Computed values

r²SCAN+rVV10 predicts that NaTl3Np2S6 (C2/m) has an atomic volume of 26 Å³ per atom.
r2SCAN gives TiRhCuAl (F-43m) an atomic volume of 14 Å³ per atom.
r²SCAN+rVV10 gives KLaPaS₄ (Imma) an atomic volume of 32 Å³ per atom.
r²SCAN+rVV10 predicts that ordered Hg₁.₅Cd₁.₅PCl₃ (P-3m1) has an atomic volume of 26 Å³ per atom.
r²SCAN+U gives NaCu2H3S2O10 (C2/m) an atomic volume of 10 Å³ per atom.
r2SCAN predicts that BiZnF5 (P21/c) has an atomic volume of 14 Å³ per atom.
r2SCAN gives Y₄Nb₂In₃C₃ (C2/c) an atomic volume of 20 Å³ per atom.
r2SCAN predicts that MgAgAl₃ (P-1) has an atomic volume of 18 Å³ per atom.
r2SCAN predicts that Ca₂ScAg₃ (P4/mmm) has an atomic volume of 23 Å³ per atom.
r2SCAN predicts that La₄Pd₁₂Au (Im-3m) has an atomic volume of 19 Å³ per atom.
r2SCAN predicts that Ru₂PtGa₃ (Cmmm) has an atomic volume of 14 Å³ per atom.
r2SCAN gives CsTl(SO4)2 (P-3) an atomic volume of 16 Å³ per atom.
r2SCAN gives Sr₂ScAlO₅ (Cmc2₁) an atomic volume of 13 Å³ per atom.
r2SCAN predicts that Y₂Co₂In (Immm) has an atomic volume of 21 Å³ per atom.
r2SCAN predicts that ScRh₄Sn₆ (I-42m) has an atomic volume of 21 Å³ per atom.
r2SCAN gives Y₃AgC (Pm-3m) an atomic volume of 23 Å³ per atom.